First-principles data

At the transition-state theory on ωB97M-V//r²SCAN+rVV10 level, the reaction iPrOH → OiPr* + H* (by O-H scission; iPrOH = isopropanol) on amorphous HfO2 with 6.7 OH per nm² (1.19 nm² cell, gas at 10 Pa) (remark: r2SCAN+rVV10 missed its lab check on sticking probabilities; one patch of a glass that a learned potential made; the product can fall back, so it assumes a further step that takes 1 s; with estimated vibrations) shows a log10(r_net / s⁻¹) per site at 150 °C, competing reactions neglected of -1.7, a log10(r_net / s⁻¹) per site at 250 °C, competing reactions neglected of -2.7, a log10(r_net / s⁻¹) per site at 350 °C, competing reactions neglected of -4.4 and a log10(r_net / s⁻¹) per site at 450 °C, competing reactions neglected of -5.6.
At the DFT (r2SCAN) level, Hf0.5Zr0.5O2:La (Pca2₁, 6.25% cation-site substitution, 1.56% of O sites vacant for charge balance) (clamped to the polar phase's (001) plane at -2% biaxial strain, in its own lowest orientation, one quasi-random Hf15Zr15La2O63 cell) (remark: not checked against measurements) shows a calculated electronic band gap (counting any defect levels) of 4.06 eV.
At the rev-vdW-DF2 level, Mo(C2H5)I3 adsorbed on the Mo(110) surface (remark: some starts fell apart, so it may be short-lived) shows a total net Bader charge summed over the adsorbate atoms of -1.06 e, a work function change upon adsorption at one adsorbate per 1.12 nm² of -0.99 eV and a highest harmonic vibrational frequency of the adsorbate of 3029 cm-1.
According to LDA on r²SCAN geometries, the I2-type BSF on (0001) in zirconium (Zr) [P6_3/mmc] (under 2% compressive biaxial strain in the plane) (remark: not checked against measurements) has a planar fault energy of 169 mJ/m².
According to r²SCAN molecular dynamics, the recoil ejection of SiH from the surface of H-terminated Si(110) (one H per surface Si atom) (kick 25° from the outward normal at a random open azimuth to the group SiH as a whole, which has 3 Si-Si bonds to the surface and whose Si lies 1.22 Å below the highest atom, 1.25 nm² cell at 0 K) (remark: this method missed its lab check on differences between elements' cohesive energies) has a minimum recoil energy for ejection of 11.1 eV and a ratio of threshold recoil energy to frozen-atom removal energy of 1.52.
At the DD-r²SCAN level, the Li_i defect in quartz (silica) [P3_221] (net spin 1 μB at charge 0 and 0 μB at charge -1) (remark: one charge is never the lowest (negative U)) shows a (-1/0) acceptor level above the valence band of 8.00 eV and a (-1/0) acceptor level below the conduction band of 2.58 eV.
At the hybrid DFT (HSE06) level, F on C's site next to interstitial O in 4H-SiC [P63mc] (4H polytype, charge 0, spin 1/2, on the quasi-cubic site of C, about Cs symmetry, nucleus: O with 2 Si at 1.64 to 1.65 Å, part of the defect, 2.79 Å from the atom with the most spin) (remark: probably depends on the cell's size) shows an isotropic ¹⁷O hyperfine constant A_iso of -49.3 MHz, a ¹⁷O dipolar hyperfine coupling T (A∥ = a_iso + 2T) of -1.54 MHz, an eQV_zz/h at the ¹⁷O nucleus of -6.05 MHz, a nuclear quadrupole coupling asymmetry η of 0.03, a spin density integrated over the atom's Voronoi cell of 0.021 electrons and a s contribution to the site's PAW-sphere spin magnetisation of 0.005 electrons.
At the B3LYP-D4/C-PCM level, the aqueous Si–N cleavage intermediate of Si(OH)3-NHBH2 (cluster model for SiBN) with HF as the attacking reagent (3 further explicit waters, etchant at 1 mol/L, associative path; at this point: adduct) shows a Si–N_LG distance (LG: leaving group) of 1.770 angstrom, a d(Si–F) of the new bond of 1.746 angstrom and an angle subtended at the central atom by the added group and the leaving group of 89 °.
According to DFT (PBEsol), Ge randomly substituted for Si in nickel disilicide (NiSi2) [Fm-3m] (12.1 per 100 lattice sites, or 18% of the Si sites) has an RMS atomic displacement from lattice sites of 0.05 angstrom and a largest principal strain against the perfect crystal at equal volume (in any cell, uncertain by up to 2 points) of 0.4 %.
At the LAK on r²SCAN geometries level, a Ga atom (bonded to 4 O at 1.83 to 1.88 Å) (the lower in coupling of 2 such) in amorphous In-Ga oxide (In:Ga = 1:1) (defect-free, quenched sample 4) (remark: such values missed their lab check; a learned potential made the glass) shows a C_Q (e²qQ/h) of ⁷¹Ga of -12.1 MHz.
At the HSE06 on r²SCAN geometries level, an In atom (neighbours O at 2.03, 2.14, 2.14 and 2.27 Å; H at 1.87 Å; nearest metal Zn at 3.19 Å; 1.87 Å from the defect) at an O vacancy holding one H (charge 0; as H on metal; the missing O was bonded to 2 In and 1 Zn; nearest metals Zn at 1.9 Å, In at 2.2 Å, In at 2.2 Å, In at 3.2 Å and Zn at 3.2 Å) in low-density amorphous InGaZnO4 (5.53 g/cm³) (remark: a learned potential made the glass; it may ionize in a larger cell; this form is never the stable one in HSE06) shows an atomic s spin population ρ_s in the PAW sphere of 0.006 electrons, a p-projected spin density integrated over the atomic PAW sphere of 0.009 electrons and a d contribution to the atomic spin moment inside the PAW sphere of 0.002 electrons.
At the HSE06 ΔSCF on r²SCAN+rVV10 geometries level, an O atom (bonded to Ru, and to Si of the surface) of intact adsorbed RuO4 on amorphous Si3N4 (NH2: 4.3 nm⁻², NH: 4.3 nm⁻²) (coverage 0.86 per nm²) (remark: its lab check passed, but had no case like this; one small patch, and a learned potential made the glass; the surface is metastable, as it has a lower form; a bond of the surface opens; less sure, as electrons probably drifted into a level that the hole pulls down) shows an O 1s binding energy (referenced to the vacuum level of the adsorbate-free surface, calibrated to one measured line) of 534.74 eV.
According to transition-state theory on ωB97M-V//PBE0-D3(BJ), the gas-phase reaction GaI3 + H2S → GaI2(SH) + HI (remark: not checked against measurements; the barrier from the reactants' complex may be much higher) has a log10 of the rate per molecule in s⁻¹ at a co-reactant partial pressure of 100 Pa and 200 °C of -1.8, a log10 of the rate per molecule in s⁻¹ at a co-reactant partial pressure of 100 Pa and 300 °C of -1.0 and a log10 of the rate per molecule in s⁻¹ at a co-reactant partial pressure of 100 Pa and 400 °C of -0.5.
At the optB88-vdW//rev-vdW-DF2 level, CH2NH* → CH2N* + H* on Ir(111) (remark: not checked against measurements) shows a Δ_rE for separately adsorbed species of 0.04 eV.
At the DFT (PBEsol) level, pseudomorphic osmium on tungsten (110) (remark: the same calculation in r2SCAN+rVV10 missed its lab check on wetting) shows a per-atom energy of deposited monolayer 1 relative to the unstrained bulk metal (negative if the film wets the substrate) of 0.16 eV, an energy change per atom on transferring metal from its unstrained bulk to monolayer 2 of 0.62 eV, an energy change per atom on transferring metal from its unstrained bulk to monolayer 3 of 0.44 eV, an energy per unit area to cover the bare substrate with one monolayer taken from the bulk metal of 0.36 J m-2 and a cohesive energy per atom of the first monolayer on the substrate, including film–substrate bonding, vs. free atoms (positive = bound) of 9.30 eV.
According to B3LYP-D4/C-PCM, the first transition state in the aqueous cleavage of the Si-N bond of Si(OH)3-NHSiH3 (a cluster model of silicon nitride) by acetic acid (3 further explicit waters, etchant at 1 mol/L, associative path; at this point: Si-O forms) has a Si–N_LG distance (LG: leaving group) of 1.824 angstrom, an imag. freq. (abs. value) of 43 cm-1, a forming Si–O bond distance of 2.900 angstrom and an angle between the forming bond and the leaving-group bond of 170 °.
At the r²SCAN+rVV10//rev-vdW-DF2 level, CH2CNHCH* → CH2CNHC* + H* on Ru(0001) (remark: the same calculation in rev-vdW-DF2 missed its lab check) shows an energy barrier for the surface reaction from the adsorbed initial state of 0.43 eV.
At the r²SCAN+rVV10 level, the reaction Hf(hfac)3* + F* → Hf vacancy + HfF(hfac)3(g) at a top Hf atom (originally bonded to 6 F) on HfF4 surface with (100) orientation (1.52 nm² cell) (remark: not checked against measurements; a state may be metastable; crowded by its periodic images) shows an etch product desorption energy of 3.60 eV.
At the hybrid DFT (HSE06) level, N vacancy close to the Si(111)/Si3N4 interface (3.6 Å into the amorphous Si3N4 from interface 2, at a site bonded to 3 Si) (remark: one site in one model; one charge is only metastable; the glass itself may hold the carrier; includes a wider rearrangement of the stack; the carrier is trapped on other atoms nearby; its rebonding leaves an atom further out short of a bond; not converged with the cell's size; this method missed its lab check; includes rebonding) shows an ε_vert(+2→+1) − E_V(Si) of 1.11 eV, an E_rel (q: +2 → +1, after the vertical transition) of 1.45 eV and a ΔQ (+2/+1) of 15.3 amu^½ Å.
At the RPBE//rev-vdW-DF2 level, Al(EtCp)I adsorbed on Al/Ni-terminated NiAl(110) (remark: the same calculation in rev-vdW-DF2 missed its lab check; some starts fell apart, so it may be short-lived) shows a formation energy referenced to solid Al and gas-phase CH4, HI and H2 of 6.64 eV.
According to rev-vdW-DF2 on r²SCAN+rVV10 geometries, one Y atom on free-standing graphene with a 21.8° tilt boundary of pentagons and heptagons (remark: the same calculation in r2SCAN+rVV10 missed its lab check) has a −ΔE_ads at the most stable site, relative to the free atom of 2.79 eV, an energy at the penetration transition state, referenced to the free atom of 3.73 eV, an energy at the most stable site relative to an adatom on the pristine sheet of -1.10 eV and an energy at the through-sheet saddle point with respect to an adatom on the defect-free sheet of 5.43 eV.
According to r²SCAN+rVV10//rev-vdW-DF2, the reaction Ta(NH)F5* → Ta(NH)F4* + F* on N-terminated ε-TaN(10-11) (remark: the same calculation in rev-vdW-DF2 missed its lab check; the barrier may be far too high, as the path may not begin at the reactant's lowest pose) has an energy barrier for the surface reaction from the adsorbed initial state of 0.58 eV.
At the DD-PBE0 on HSE06 geometries level, the Mg_Sn defect in rutile tin dioxide (charge +1, spin 3/2, about Cs symmetry, nucleus: O with 2 Sn at 2.16 to 2.18 Å and 1 Mg at 2.22 Å, with the most spin, mean of 3 alike) (remark: a lower, rearranged state exists; the ground state is unsure) shows an isotropic ¹⁷O hyperfine constant A_iso of -16.9 MHz, a ¹⁷O dipolar hyperfine coupling T (A∥ = a_iso + 2T) of -44.2 MHz, an eQV_zz/h at the ¹⁷O nucleus of -14.1 MHz and a spin density integrated over the atom's Voronoi cell of 0.922 electrons.
At the transition-state theory on rev-vdW-DF2//r²SCAN+rVV10 level, the reaction [C6H6N]* + Ru(tmm)(CO)3 → [C6H6N]Ru(tmm)(CO)2* + CO (Ru(tmm)(CO)3 = tricarbonyl(trimethylenemethane)ruthenium) at a full inhibitor layer of aniline (bound by aniline + OH* → C6H6N* + H2O; 2.3 per nm²), less one molecule per cell, on hydroxylated m-ZrO2(-111) with 4.5 bridging OH/nm² (1.33 nm² cell, gas at 10 Pa) (remark: not checked against measurements; an unconfirmed saddle; the separated products may be too high; with estimated vibrations) shows a log10(r_net / s⁻¹) per site at 150 °C, competing reactions neglected of -14.9, a log10(r_net / s⁻¹) per site at 250 °C, competing reactions neglected of -12.0 and a log10(r_net / s⁻¹) per site at 350 °C, competing reactions neglected of -10.1.